formula	symmetry	method	ΔE relative to the WZ phase [meV atom⁻¹]
rock-salt GaN	Fm-3m	PET-MAD-S 1.6+D3(BJ) (machine-learned potential)	438.7